Computed values

1. Ga–N bond cleavage in Ga(OH)2(H2O)-NHGa(OH)2(H2O) (a cluster model of GaN) by HF2⁻ in aqueous solution, 3 additional explicit waters, etchant concentration 1 mol/L, via initial coordination of the entering group to the metal: PBE0-D3(BJ)/SMD//B3LYP-D4 (remark: this method missed its lab check; includes the metal's uptake of water; the metal may hold too few waters; forms with a further bridge, which can be much lower, were left out) Gibbs free energy of the first intermediate (bond intact, new non-water ligand on the metal) relative to the separated reactants at 25 °C -26.9 kJ/mol, G_rel of TS2 (Ga–F forming, 2 × H transfer, 25 °C, zero at isolated reactants) -14.3 kJ/mol, G(TS3, Ga-N breaking) − ΣG(isolated reactants) at 25 °C 18.7 kJ/mol
2. aqueous-phase Al–O bond scission in the Al2O3 cluster model Al(OH)2(H2O)-OAl(OH)2(H2O) by HO2⁻ without O–O cleavage in the anion, 3 additional explicit waters, etchant concentration 1 mol/L, via initial coordination of the entering group to the metal: r2SCAN-D4/SMD//B3LYP-D4 (remark: this method missed its lab check; includes the metal's uptake of water; the metal may hold too few waters; forms with a further bridge, which can be much lower, were left out) Gibbs free energy of the first intermediate (bond intact, new non-water ligand on the metal) relative to the separated reactants at 25 °C -39.6 kJ/mol
3. Si-C bond cleavage of the SiF3-CH2NH2 cluster by the HF2⁻ anion in aqueous solution (pristine or plasma-exposed low-k film model), microsolvated by 3 extra waters, 1 mol/L etchant, associative route: ωB97M-V/C-PCM//B3LYP-D4 (remark: this method missed its lab check) G(first intermediate, adduct) − G(separated reactants) at 25 °C -52.4 kJ/mol, Gibbs energy of the Si–F bond-forming transition state (TS2) at 25 °C measured from the reactants at infinite separation -29.5 kJ/mol, G(INT2, adduct) − G(separated reactants) at 25 °C -74.5 kJ/mol, Gibbs energy of the third transition state relative to the separated reactants (Si-C breaks and 3 H transfers, 25 °C) 47.5 kJ/mol, relative free energy of the product complex (PC) at 25 °C, with the sum of the isolated reactants set to zero -177.2 kJ/mol